Formula; Space group; System; Theory; Remark; Result
stannite BeCu2S4Sn; -; P_S defect, 1 out of 16; LDA; -; calculated HOMO-LUMO gap 0.000 eV
GeSi6; I41/amd; Ga substituting for Si (site 1 of 3), 8.33% Ga; r²SCAN; -; calculated HOMO-LUMO gap 0.000 eV
H6NC2OCl; P2_1/m, monoclinic; Si_N defect, 1 out of 4; DD-r2SCANH; -; "calculated HOMO-LUMO gap 4.921 eV; net magnetic moment of the simulation cell (spin only) 1 Bohr magnetons; max. atomic spin moment ms 0.268 Bohr magnetons"
La2O9SiTi2; C2/m, monoclinic; vanadium dopant on a titanium site (site 1 of 2), 1 out of 4; HSE06; -; "calculated HOMO-LUMO gap 2.782 eV; max. atomic spin moment ms 0.941 Bohr magnetons"
GaIn5PSb5; Cm, monoclinic; v_In^{0} defect (site 1 of 5), 36 atoms per supercell; HSE06; -; calculated HOMO-LUMO gap 0.000 eV
Hg2SeTe; I-42d; -; WC; -; calculated HOMO-LUMO gap 0.000 eV
In8P5Sb3; Pm, monoclinic; As_Sb defect (site 1 of 3), 1 out of 6; r2SCAN+D3(BJ); -; calculated HOMO-LUMO gap 0.000 eV
hexagonal gallium(II) sulfide; -; Fe_Ga defect, 1 out of 16; HSE06; -; "calculated HOMO-LUMO gap 0.933 eV; net magnetic moment of the simulation cell (spin only) 5 Bohr magnetons; max. atomic spin moment ms 3.738 Bohr magnetons"
Cd4Hg3Se3Te4; Cm, monoclinic; v_Te^{0} defect (site 1 of 4), 42 atoms per supercell; PBEsol; -; calculated HOMO-LUMO gap 0.053 eV
chalcopyrite silver aluminum selenide; I-42d, tetragonal; Bi_Ag defect, 1 out of 8; revPBE0; -; calculated HOMO-LUMO gap 1.661 eV
Al4AsIn4P7; P2, monoclinic; Sn_P defect (site 3 of 5), 1 out of 14; DD-r2SCANH; -; "calculated HOMO-LUMO gap 0.000 eV; max. atomic spin moment ms 0.262 Bohr magnetons"
Bi2STe2; P-1, triclinic; Te_Bi^{0} defect (6-fold site), 30 atoms per supercell; BEEF-vdW; -; calculated HOMO-LUMO gap 0.000 eV
NiO8Pt3; -; v_Pt^{0} defect in a sheet, 36 atoms per supercell; PBEsol; doubtful: the moment doesn't fit the electron count, so bands are partly filled on this k-mesh; calculated HOMO-LUMO gap 0.000 eV
4H-tin disulfide; -; rhenium at the tin position, 1 in every 8 substituted; rVV10+SOC; -; calculated HOMO-LUMO gap 0.000 eV
GaIn5N6; Cm, monoclinic; O_N defect (site 6 of 6), O doping level: 5.56%; PBEsol; -; calculated HOMO-LUMO gap 0.000 eV
Al3Ga2In3P8; Pm, monoclinic; v_P^{0} defect (site 4 of 8), 32 atoms per supercell; HSE06; -; calculated HOMO-LUMO gap 0.000 eV
Cd5ZnS5Te; P3m1; neutral Cd vacancy (site 5 of 5), 36-atom cell; HSE06; -; calculated HOMO-LUMO gap 0.000 eV
S8Sn3Zr; P-3m1, trigonal; P_S defect (site 4 of 4), 1 out of 24; TASK; -; calculated HOMO-LUMO gap 0.601 eV
S2SeZn3; P3m1, trigonal; Bi_Se defect, 1 out of 4; HSE06; -; calculated HOMO-LUMO gap 0.000 eV
AlGaIn2Sb4; P-4m2, tetragonal; Cd_In defect (site 2 of 3), 1 out of 8; LDA; -; calculated HOMO-LUMO gap 0.000 eV
GeSi10Sn3; R3m, rhombohedral; v_Si^{0} defect (site 7 of 10), 42 atoms per supercell; PBE0-1/3; doubtful: the run may have ended in a false, metastable or unconverged electronic or spin state; "calculated HOMO-LUMO gap 0.000 eV; net magnetic moment of the simulation cell (spin only) 0.000 Bohr magnetons; max. atomic spin moment ms 0.042 Bohr magnetons"
Ge2Si4Sn; Imm2, orthorhombic; -; PBEsol; -; calculated HOMO-LUMO gap 0.000 eV
Ag6BiLa6Sb5; P321, trigonal; middle impurity pair; SG4; -; calculated HOMO-LUMO gap 0.000 eV
monocalcium aluminate; P2_1/m, monoclinic; H_O defect (site 3 of 4), H doping level: 6.25%; HSE06; doubtful; calculated HOMO-LUMO gap 1.382 eV